{"compound": "α-cristobalite SiO2(101) with 4.9 single silanols per nm²", "system": "band of the twist of SiH2 bonded to Cl and O (one mode per cell) at the reacting site after the step O-SiMe3* + SiH2Cl2 → O-SiH2Cl* + SiMe3Cl (earlier: SiMe3(NMe2) binds at O-H and loses NMe2 as HNMe2), 1.6 nm² cell", "method": "DFT-PBEsol", "remark": "not checked against measurements; the product may have lower forms; rough, from few k-points", "infrared intensity (per cell, summed over both in-plane directions) [km/mol]": 250}
{"compound": "Si0.5Ge0.5(100)-(2×1) with the single dangling bond of every dimer atom passivated by H", "system": "band of the rock of CH3 bonded to N (the 3rd highest in wavenumber of 3 such; 6 modes per cell) at the reacting site after the step Si-H* + Hf(NMe2)4 → Si-Hf(NMe2)3* + HNMe2, 1.2 nm² per periodic cell", "method": "DFT-PBEsol", "remark": "not checked against measurements; one random arrangement of the alloy; the product may have lower forms", "infrared intensity (per cell, field normal to the surface) [km/mol]": 0.6}